formula  case  method  remark  coverage-induced shift of the transition-state energy from its clean-surface value, both relative to the gas phase [eV]
the reaction Ru(PhEt)(chd)* + O* → Ru(cyclo[CH2CHCHCHCHCH])(PhEt)* + OH* on Ru(0001) precovered with 5.0 O per nm²  1.59 nm² cell, PhEt: ethylbenzene, chd: 1,3-cyclohexadiene  optB88-vdW//rev-vdW-DF2  the same calculation in rev-vdW-DF2 missed its lab check on clean surfaces' barriers; the clean surface's cell may differ in width  0.66
MoCl2* → MoCl* + Cl* on Mo(110) precovered with 7.1 N/nm²  A = 1.12 nm²  rev-vdW-DF2  this method missed its lab check on clean surfaces' barriers; the saddle has no imaginary mode on a rigid slab; the layer rearranges into a higher form than its reference, and a lower one may exist  0.28